| Compound | Symmetry | System | observed | Method | Remark | Bulk modulus [GPa] |
|---|---|---|---|---|---|---|
| MnFeCoNi | P4mm | - | - | PET-OMat-S (machine-learned potential) | - | 80 |
| vacancy-ordered double perovskite Cs2HfCl6 | - | - | - | PET-OMat-S+D3(BJ) (machine-learned potential) | - | 16 |
| Ba3PbO | Pm-3m | on the lattice of Sr3PbO | - | DFT (PBEsol) | - | 82 |
| Fe3SeO6 | R3 | - | - | PET-OMat-S (machine-learned potential) | - | 72 |
| GeSiO3 | Pm-3m | - | - | DFT (r2SCAN) | - | 246 |
| zinc-blende ZnO | - | - | ZnO (wurtzite, P63mc): bulk modulus = 142.4 GPa | PET-MAD-S 1.6+D3(BJ) (machine-learned potential) | - | 150 |
| fcc Ti | - | - | Ti (P63/mmc): bulk modulus = 105.1 GPa (300 K) | DFT (PBEsol) | - | 114 |
| V4NbN5 | R-3m | - | - | GFN1-xTB (tight binding) | - | 188 |
| ScRh | Pm-3m | on the lattice of YRh | - | PET-OMat-S (machine-learned potential) | - | 59 |
| Zn2SeTe | P-4m2 | - | - | DFT (PBE) | - | 50 |
| ZrC | Fm-3m | on the lattice of TaC | unstrained ZrC (rock salt, Fm-3m): bulk modulus = 223 GPa (single crystal, from measured single-crystal elastic constants) | DFT (PBE) | - | 386 |
| HfNi3Si3Ge | Pm | - | - | PET-OMat-S (machine-learned potential) | - | 140 |
| CoMoSi4 | Cmmm | - | - | DFT (PBEsol) | - | 190 |
| MgZnSc4O8 | F-43m | - | - | SevenNet-l3i5 (machine-learned potential) | - | 141 |
| Mo | - | - | bulk modulus = 267 GPa | DFT (r2SCAN) | - | 272 |
| Nb | - | - | bulk modulus = 171 GPa (isothermal, K' fixed at ultrasonic value, high-pressure X-ray diffraction) | CHGNet 0.3.0 (machine-learned potential) | - | 132 |
| Hg3SSeTe | P3m1 | - | - | DFT (PBEsol) | - | 49 |
| Fe7Co3Pd3Ni | P4mm | - | - | MACE-MPA-0 (machine-learned potential) | - | 171 |
| Cs2LiGaI6 | P4/mmm | - | - | MACE-MPA-0 (machine-learned potential) | - | 7 |
| TiNbO4 | Imm2 | - | - | SevenNet-0 (machine-learned potential) | - | 92 |
| Hf5SnN6 | C2/m | - | - | PET-OMat-S (machine-learned potential) | - | 212 |
| SrEu | Cmmm | - | - | DFT (PBEsol) | - | 14 |
| InGaAl2Sb4 | P-42m | - | - | DFT (PBE) | - | 45 |
| BaYMn2O5 | P4/mmm | - | - | PET-OMat-S (machine-learned potential) | not the ground state | 114 |